compound & case & functional & remark & net Ir deposition per ALD cycle at 200 °C [atoms/nm²] \\
\hline
thermal ALD of Ir on Ir(111) from Ir(MeCp)(chd), then O2, then NH3 & doses: 10 Pa for 2 s then 100 Pa for 10 s then 100 Pa for 10 s, with 5 s purges, chd: 1,3-cyclohexadiene & a mean-field microkinetic model on RPBE//rev-vdW-DF2 (worse than guessing on published processes) & this model missed its lab check; the model has no sink for the precursor's carbon, so any that stays limits growth; etching; that may be false, as this functional puts deposition too far uphill; not yet steady; etching may be this functional's error & -260 \\